Calculated properties

WIr (space group P4/mmm) was studied in r2SCAN, where its imaginary part of the dielectric constant due to interband transitions at 0.5 eV equals 11, its imaginary part of the dielectric constant due to interband transitions at 0.75 eV equals 14, its imaginary part of the dielectric constant due to interband transitions at 1 eV equals 21, its imaginary part of the dielectric constant due to interband transitions at 1.25 eV equals 25, its imaginary part of the dielectric constant due to interband transitions at 1.5 eV equals 28 and its imaginary part of the dielectric constant due to interband transitions at 2 eV equals 27.
Sc5Rh3 (space group P63/mcm) was studied in r2SCAN, where its imaginary part of the dielectric constant due to interband transitions at 3 eV equals 20 and its imaginary part of the dielectric constant due to interband transitions at 5 eV equals 6.8.
Ti4PN3 (space group P63/mmc) was studied in r2SCAN, where its imaginary part of the dielectric constant due to interband transitions at 3 eV equals 7.4 and its imaginary part of the dielectric constant due to interband transitions at 5 eV equals 8.4.
Within r2SCAN, Y2ZrIn (space group P4/mmm) is found to have an imaginary part of the dielectric constant due to interband transitions at 3 eV of 16 and an imaginary part of the dielectric constant due to interband transitions at 5 eV of 6.3.
Within r2SCAN, Hf3Zr3RhBi2 (space group P-62m) is found to have an imaginary part of the dielectric constant due to interband transitions at 0.5 eV of 42, an imaginary part of the dielectric constant due to interband transitions at 0.75 eV of 32, an imaginary part of the dielectric constant due to interband transitions at 1 eV of 28, an imaginary part of the dielectric constant due to interband transitions at 1.25 eV of 29, an imaginary part of the dielectric constant due to interband transitions at 1.5 eV of 29 and an imaginary part of the dielectric constant due to interband transitions at 2 eV of 21.
Zr2PN (space group P63/mmc) was studied in r2SCAN, where its imaginary part of the dielectric constant due to interband transitions at 3 eV equals 15 and its imaginary part of the dielectric constant due to interband transitions at 5 eV equals 7.2.
Within r2SCAN, Am2ON (space group R-3m) is found to have an imaginary part of the dielectric constant due to interband transitions at 3 eV of 4.9 and an imaginary part of the dielectric constant due to interband transitions at 5 eV of 4.2.
TiPd6Sb (space group P4/mmm) was studied in r2SCAN, where its imaginary part of the dielectric constant due to interband transitions at 3 eV equals 16 and its imaginary part of the dielectric constant due to interband transitions at 5 eV equals 7.2.
Within r2SCAN, Rh3Ge2 (space group P-3m1) is found to have an imaginary part of the dielectric constant due to interband transitions at 0.5 eV of 15, an imaginary part of the dielectric constant due to interband transitions at 0.75 eV of 17, an imaginary part of the dielectric constant due to interband transitions at 1 eV of 17, an imaginary part of the dielectric constant due to interband transitions at 1.25 eV of 19, an imaginary part of the dielectric constant due to interband transitions at 1.5 eV of 20 and an imaginary part of the dielectric constant due to interband transitions at 2 eV of 16.
Within r2SCAN, Co6IrPt (space group P-6m2) is found to have an imaginary part of the dielectric constant due to interband transitions at 3 eV of 16 and an imaginary part of the dielectric constant due to interband transitions at 5 eV of 6.5.
ZrRuSi (space group Pnma) was studied in r2SCAN, where its imaginary part of the dielectric constant due to interband transitions at 0.5 eV equals 37, its imaginary part of the dielectric constant due to interband transitions at 0.75 eV equals 37, its imaginary part of the dielectric constant due to interband transitions at 1 eV equals 28, its imaginary part of the dielectric constant due to interband transitions at 1.25 eV equals 25, its imaginary part of the dielectric constant due to interband transitions at 1.5 eV equals 23 and its imaginary part of the dielectric constant due to interband transitions at 2 eV equals 22.
Within r2SCAN, Sc3Au4Al2 (space group C2/m) is found to have an imaginary part of the dielectric constant due to interband transitions at 0.5 eV of 69, an imaginary part of the dielectric constant due to interband transitions at 0.75 eV of 48, an imaginary part of the dielectric constant due to interband transitions at 1 eV of 31, an imaginary part of the dielectric constant due to interband transitions at 1.25 eV of 22, an imaginary part of the dielectric constant due to interband transitions at 1.5 eV of 19 and an imaginary part of the dielectric constant due to interband transitions at 2 eV of 16.